crystal	space group	case	method	remark	result
Cu	Fm3̄m	ledge along [011] on the (100)-oriented surface, unreconstructed, one layer high	LDA on rescaled PBEsol geometries	the same calculation in r2SCAN+rVV10 missed its lab check	step formation energy per length (extrapolated to an isolated step from terraces 3.8 to 13.9 Å wide) 68.0 meV/Å
single gas-phase pair of neutral O and Ir atoms	-	lowest electronic state found	scalar-relativistic r²SCAN	-	highest occupied orbital energy (0.5 Å apart) -5.02 eV; highest occupied orbital energy (0.6 Å apart) -4.38 eV; highest occupied orbital energy (0.7 Å apart) -3.80 eV; highest occupied orbital energy (0.8 Å apart) -3.46 eV; highest occupied orbital energy (0.9 Å apart) -3.28 eV; highest occupied orbital energy (1 Å apart) -3.26 eV
a-In–Ga–Zn–O with cation ratio In:Ga:Zn = 5:1:3	-	In atom (bonded to 6 O at 2.10 to 2.34 Å), defect-free, quenched sample 4	r²SCAN	such values missed their lab check, which had only other elements; a learned potential made the glass	quadrupole coupling C_Q of ¹¹⁵In -155 MHz; field-gradient asymmetry η 0.71
electron-impact ion-pair formation from gas-phase ZrF₄(CO) giving ZrF₃(CO)⁺ and F⁻	-	-	r²SCAN-D4//ωB97X-D3(BJ)	not checked against measurements	thermochemical threshold energy at 0 K 10.31 eV
Ir	Fm3̄m	Nᵢ diffusion, at the highest saddle for diffusion in three dimensions, N next to 3 Ir	r²SCAN	-	shortest N-Ir distance 1.86 Å; distance of N from the nearest ideal Ir site 1.62 Å; length of N's hop 1.67 Å
dimerized Ge(100) slab (2×1 reconstruction, one terminal H per dimer atom)	-	band of the rock of CH2 bonded to C and N (mixed with the rock of CH3 bonded to C; the lower in wavenumber of 2 such; 2 modes per cell) at the reacting site after the step Ge-H* + Hf(NEtMe)4 → Ge-Hf(NEtMe)3* + HNEtMe, 1.3 nm² cell	GGA-PBEsol	the product may have lower forms	harmonic wavenumber (intensity-weighted mean) 767 cm-1
unsupported (110) nanosheet comprising 8 cationic layers of orthorhombic Pca21-ZrO₂	-	polar axis c, at -1.5% biaxial strain, bare	r²SCAN+rVV10	not checked against measurements; the k-mesh can miss a band edge	electron affinity (from the bulk band edge, mean of both faces) 1.66 eV
the gas-phase dissociative electron attachment e⁻ + C2F5COF → CF3CFCFO + F⁻	-	parent molecule: pentafluoropropionyl fluoride	B2GP-PLYP-D3(BJ)//ωB97X-D3(BJ)	not checked against measurements	thermochemical threshold energy at 0 K 1.17 eV
monoclinic HfO2	P21/c	S migration by the interstitial mechanism, path: the lowest for long-range travel within one plane, charge +2	GGA-PBEsol	not checked against measurements	migration barrier 2.62 eV
monoclinic β polymorph of Ga₂O₃ (C2/m) with O-site F doping (site fraction 5.56%, dopant density 3.2×10²¹/cm³)	-	periodic array of neutral dopants, site beside 3 Ga (1 of them tetrahedral), at the undoped r2SCAN lattice, site symmetry m, no spin-orbit coupling	LAK on r²SCAN geometries	the same calculation in HSE06 missed its lab check; another form is close in energy, and other methods may prefer it	Fermi level above the valence band edge 4.907 eV; rise of the absorption edge 1.674 eV; optical effective mass of the electrons 0.590 m_e; unscreened plasma energy 2.72 eV
gas-phase reaction cyclo[C(CH3)(SiCl3)CHCHCHCH] → cyclo[C(CH2)CHCHCHCH] + SiHCl3	-	-	transition-state theory on PBE0-D3(BJ) with Lindemann falloff	the same calculation in ωB97M-V missed its lab check on main-group rates	log10 of the rate constant in s⁻¹ (300 °C, in 100 Pa of N2) -16.8
the first transition state in the aqueous cleavage of the Si-Si bond of SiH2(OH)-Si(GeH3)3 (a cluster model of SiGe) by F⁻	-	3 further explicit waters, etchant at 1 mol/L, associative path; at this point: Si-F forms	B3LYP-D4/C-PCM	-	Si-Si distance (bond to the leaving group) 2.348 Å; magnitude of the imaginary frequency 75 cm-1; Si-F distance (forming bond) 2.219 Å; angle between the forming bond and the bond to the leaving group 82 degrees
the gas-phase dissociative electron attachment e⁻ + 1-C4H8 → CH3CHCHCH2 + H⁻	-	parent molecule: 1-butene	PBE0-D3(BJ)//ωB97X-D3(BJ)	not checked against measurements	thermochemical threshold energy at 0 K 2.76 eV
aqueous cleavage of the Si-N bond of Si(NHSiH3)3-NH2 (a cluster model of silicon nitride) by water (helped by NH4⁺)	-	3 further explicit waters, etchant at 1 mol/L, associative path	ωB97M-V/C-PCM//B3LYP-D4	this method missed its lab check; the vibrations don't confirm a saddle; ωB97M-V's Si-N barriers are far below those from measured etch rates	Gibbs energy barrier at 25 °C (largest rise from the reactants or any minimum reached first) 63.3 kJ/mol; log10 of the Eyring rate per bond in s⁻¹ (25 °C, 1 mol/L of etchant) 1.7
H diffusion from a deeper to a shallower site at Al/Sc-terminated Al₃Sc(111)	-	1.1 H atoms/nm², from its most stable site up to 2.15 Å deep to that on the surface, no tunneling	BEEF-vdW + harmonic transition-state theory on rescaled rev-vdW-DF2 geometries and vibrations	not checked against measurements; almost no barrier, so only a formal rate	log10 of the rate constant in s⁻¹ (200 °C) 13.0; log10 of the rate constant in s⁻¹ (300 °C) 13.1; log10 of the rate constant in s⁻¹ (400 °C) 13.1
electron-impact ion-pair formation from gas-phase CClBr₂ giving CBr₂⁺ and Cl⁻	-	-	r²SCAN-D4//ωB97X-D3(BJ)	not checked against measurements	thermochemical threshold energy at 0 K 8.11 eV
(110) surface of molybdenum with a 2×1 superstructure of oxygen in threefold hollows at half-monolayer coverage	-	surface Mo atom (bonded to O and 10 Mo, and to S of the adsorbate; 1.1 Å below the adsorbate-free surface's top heavy atom) beside intact adsorbed EtSH, coverage 0.89 per nm²	r²SCAN on r²SCAN+rVV10 geometries	at best metastable, as a reacted form is lower	Bader charge of Mo (ground state) 0.49 e; Bader charge of Mo (with the core hole, counting its charge) 0.04 e
reaction CoH(tmeda)Cl* + H* → Co(tmeda)Cl* + H2* on Al/Co-terminated CoAl(110)	-	tmeda: tetramethylethylenediamine	harmonic transition-state theory on RPBE//rev-vdW-DF2	-	log10 of the backward rate constant in s⁻¹ (300 °C, per site at unit coverages) 6.1
free-standing (001) slab of monoclinic (P21/c) Hf₀.₅Zr₀.₅O₂ with 6 cation layers	-	Hf and Zr in alternate planes, with 1 NH3 taken up on each face per 27 Å² cell	LDA on r²SCAN+rVV10 geometries	not checked against measurements; sensitive to the arrangement of H	magnitude of the difference between its faces' vacuum levels 0.14 eV
amorphous InGaZnO4 of low density (5.24 g/cm³)	-	In atom (neighbours O at 2.01, 2.02, 2.11 and 2.12 Å; nearest metal Ga at 3.24 Å; 2.64 Å from the defect) at interstitial H (charge +1; as a hydroxyl; nearest metals Zn at 2.4 Å, In at 2.6 Å, In at 2.9 Å, In at 3.1 Å and Ga at 3.2 Å)	HSE06 ΔSCF on r²SCAN geometries	not checked against measurements; a learned potential made the glass; without the cell's charged background, about 0.2 eV higher per unit of positive charge	core-level In 3d binding-energy shift (relative to its element's mean in the defect-free film) 0.76 eV
CuAu-I Ga₀.₅Al₀.₅As	-	Be-on-Ga substitution, an ordered alloy, in the growth that favours it most, with chemical potentials relative to the elements of -0.1 eV for Be and -0.6 eV for Ga	r²SCAN with HSE06 band edges	not checked against measurements	formation energy with Fermi level at valence band top (charge -1) 0.82 eV; formation energy with Fermi level in mid gap -0.11 eV
α-quartz SiO2	P3221	C on Si's site next to interstitial Cu, charge +2, C1 symmetry, local vibrational mode: the 2nd highest of 2	r²SCAN	its lab check passed, but had no case like this	harmonic wavenumber 1451 cm-1; harmonic wavenumber (¹³C in place of ¹²C at the defect's C) 1414 cm-1
bixbyite Y₂O₃	-	Mn-on-Y substitution, in its lowest form at each charge	r²SCAN	the supercell may bias an open shell's anisotropy; not checked against measurements	slope of the formation energy with tensile biaxial strain in the (001) plane (charge -1, Fermi level at the valence band top) 31 meV/%; slope of the formation energy with tensile strain under uniaxial stress along [110] (charge -1, Fermi level at the valence band top, minimum over orientations) 0 meV/%; slope of the formation energy with tensile strain under uniaxial stress along [110] (charge -1, Fermi level at the valence band top, maximum over orientations) 25 meV/%
amorphous In-Ga-Zn oxide (In:Ga:Zn = 1:2:1)	-	Zn atom (bonded to 4 O; 3.18 Å from the defect) at interstitial H (charge -1; as a hydroxyl; nearest metals Ga at 2.5 Å, Ga at 2.6 Å, Ga at 2.9 Å, Ga at 3.0 Å and Zn at 3.2 Å)	r²SCAN	such values missed their lab check; a learned potential made the glass; metals trap two of the electrons, and in HSE06 such forms are almost never as stable as charge +1	quadrupole coupling C_Q of ⁶⁷Zn -13.7 MHz; field-gradient asymmetry η 0.25
Al₂O₃ glass	-	reaction Al-O + H2S → Al-SH + H-O of one molecule with one Al-O bond, at one 1.75 Å bond picked as typical, with the attacked Al bonded to 4 O, and the leaving O to 3 Al at angles of 123° and 132° to the bond	PBE0-D3(BJ) on r²SCAN+rVV10 geometries	barely checked against measurements; a learned potential made the glass; other bonds change too; probably about 0.2 eV too low, to judge by coupled cluster on molecules; the search is unsure in glasses with a metal; includes the molecule's move from another atom, where it may react more easily; the attacked bond doesn't fully break	activation barrier (from the molecule's lowest state beside the bond) 1.76 eV
LiCu2Sn	P63/mmc	r2SCAN structure	r²SCAN + Boltzmann transport with a constant mean free path	this method missed its lab check	ordinary weak-field Hall coefficient at 295 K (negative if electron-like) (field along a) 2.12 ×10⁻¹⁰ m³/C; ordinary weak-field Hall coefficient at 295 K (negative if electron-like) (field along c) 3.21 ×10⁻¹⁰ m³/C; ordinary weak-field Hall coefficient at 295 K (negative if electron-like) (averaged over directions) 2.48 ×10⁻¹⁰ m³/C
Ta2N	P-31m	Al migration by the interstitial mechanism	r²SCAN	-	Bader charge of Al (at the transition state) 0.65 e; magnetic moment of Al (at the transition state) 0.0 μB; relaxation volume (at the transition state) 16.1 Å³; shortest Al-Ta distance (at the transition state) 2.23 Å; shortest Al-N distance (at the transition state) 2.72 Å
B at the Σ5 (310)[001] symmetric tilt grain boundary of Rh (fcc)	-	interstitial, 4.38 solute atoms per nm²	LAK + Landauer transport	the same calculation in r2SCAN missed its lab check on pure metals' clean boundaries; may not be converged	specific resistance added to the clean boundary's 0.027 fΩ m²; specific resistance 0.529 fΩ m²; mean electron reflection probability 55.8 %; Landauer conductance per area 1.053 ×10¹⁵ S/m²
fragmentation of a C6 chain adsorbed on Al-terminated Al₃Ti(110) into 2 surface-bound CCC species	-	chain-C6: a chain of bare carbon atoms	rev-vdW-DF2	not checked against measurements	reaction energy (each species adsorbed separately) -1.86 eV
a-Si₃N₄ with 4.3 NH₂/nm² and 4.3 NH/nm²	-	reaction NH2* + benzotriazole → C6H4N3* + NH3, 1.16 nm² cell, gas at 10 Pa	transition-state theory on rev-vdW-DF2//r²SCAN+rVV10	not checked against measurements; its edge-sharing tetrahedra may be unusually reactive; one patch of a glass that a learned potential made; the slab has a lower form	Arrhenius activation energy of desorption of the gaseous product (250 °C) 0.38 eV; log10 of the rate constant of desorption of the gaseous product in s⁻¹ (250 °C) 11.2
amorphous Ta₂O₅ with 4.7 OH/nm²	-	reaction O-[C4H12NSi]* + MoCl5 → O-MoCl4* + [C4H12NSi]Cl at a full inhibitor layer of bis(dimethylamino)dimethylsilane (bound by SiMe2(NMe2)2 + H* → SiC4H12N* + C2H7N; 3.1 per nm²), less one molecule per cell,, 1.27 nm² cell, gas at 10 Pa	transition-state theory on HSE06-D3(BJ)//r²SCAN+rVV10	not checked against measurements; an unconfirmed saddle; one patch of a glass that a learned potential made; other bonds change too; the adsorbed precursor is ionized, so this holds only at about one per cell; the slab has a lower form; with estimated vibrations	log10 of the rate constant of the reaction from the adsorbed state in s⁻¹ (400 °C) 0.9
O vacancy (V_O) in an MIM stack of amorphous Ta₂O₅ with TiN(001) electrodes, 5.2 more O atoms/nm²	-	4.2 Å from the electrode's outer plane at interface 2, in the amorphous Ta2O5, at a site bonded to 2 Ta, 8.6×10¹³ per cm²	LAK	one site in one model; only metastable here	number of Bader electrons that the electrode gains from the defect 0.00